First-principles data

Compound & Symmetry & Method & Result \\
\hline
monoclinic SrYAlS4 & P21/m & r2SCAN shifted to the HSE06 gap & refractive index at long wavelengths 2.24; electronic permittivity 5.03; refractive index at 589 nm 2.34; birefringence at long wavelengths 0.060; birefringence at 589 nm 0.058; Abbe number 18 \\
TaMnCoAl & F-43m & r2SCAN shifted to the HSE06 gap & refractive index at long wavelengths 4.68; electronic permittivity 21.9; refractive index at 589 nm 6.33; onset of direct absorption at 1 per μm 1.58 eV; calculated onset above band gap 0.08 eV; onset of direct absorption at 10 per μm 1.79 eV \\